Task: estimate the r2SCAN result for YFe<sub>5</sub>B<sub>2</sub> in Immm, orthorhombic.
Answer: volumetric mass density 6.87 g/cc, energy relative to competing phases 27 meV/atom, cohesive energy of the solid 5.19 eV atom⁻¹ and total density of states (TDOS) at E<sub>F</sub> 0.37 per eV per atom

Task: estimate the r2SCAN result for α-CsCl.
Answer: volumetric mass density 3.91 g/cc
When it is measured, the density is 3.97 g/cm³ (288 to 298 K).